Crystal; System; Theory; Result
gaseous ReBr; name: rhenium monobromide; ωB97M-V//ωB97X-D3(BJ); "Re(6s) character of the attached electron's orbital at the anion's equilibrium geometry 77 %; Re(5d) character of the attached electron's orbital at the anion's equilibrium geometry 15 %; proportion of the additional electron's orbital in the relaxed negative ion not described by the free atoms' occupied shells 4 %; RMS radius of the excess-electron orbital in the relaxed anion 2.1 angstrom"
gaseous Re(OH)2; name: dihydroxorhenium; ωB97M-V//ωB97X-D3(BJ); "Re(6s) character of the attached electron's orbital at the anion's equilibrium geometry 66 %; Re(5d) character of the attached electron's orbital at the anion's equilibrium geometry 28 %; proportion of the additional electron's orbital in the relaxed negative ion not described by the free atoms' occupied shells 4 %; RMS radius of the excess-electron orbital in the relaxed anion 2.0 angstrom"
gaseous Re(O)H; name: hydridooxorhenium; ωB97M-V//ωB97X-D3(BJ); "Re(6s) character of the attached electron's orbital at the anion's equilibrium geometry 52 %; Re(5d) character of the attached electron's orbital at the anion's equilibrium geometry 35 %; O(2p) character of the attached electron's orbital at the anion's equilibrium geometry 4 %; proportion of the additional electron's orbital in the relaxed negative ion not described by the free atoms' occupied shells 7 %; RMS radius of the excess-electron orbital in the relaxed anion 1.9 angstrom"
gaseous ReI; name: rhenium monoiodide; ωB97M-V//ωB97X-D3(BJ); "Re(6s) character of the attached electron's orbital at the anion's equilibrium geometry 74 %; Re(5d) character of the attached electron's orbital at the anion's equilibrium geometry 17 %; I(5p) character of the attached electron's orbital at the anion's equilibrium geometry 5 %; proportion of the additional electron's orbital in the relaxed negative ion not described by the free atoms' occupied shells 4 %; RMS radius of the excess-electron orbital in the relaxed anion 2.1 angstrom"